In experiments on unstrained Sr4Ti3O10 (Ruddlesden-Popper, I4/mmm), a = 3.9, c = 28.1 Å. Calculations on Sr4Ti3O10 (I4/mmm) (-1.6% biaxial strain in the (110) plane) with r2SCAN yield an a-axis length of 3.894 Å, a lattice constant c of 27.70 Å, a ρ_calc of 5.176 g/cc, an average distance from each atom to its closest neighbor of 2.086 Å, a minimum distance from O to its nearest neighbors of 1.927 Å and a maximum first-shell O–neighbour separation r_max of 1.961 Å. With PBEsol+D3(BJ), we obtain for Zn3Hg2Te5 (#160) an E_form of -0.20 eV/atom.